cubic caesium auride (Pm3̄m), biaxial ε∥ = +1.2%, (110) plane
functional: RPBE+D3
hole mass (harmonic mean over directions): 0.327 m_e
energy relative to the unstrained cell: 0.461 meV/atom
mean in-plane stress, positive in tension: 0.147 GPa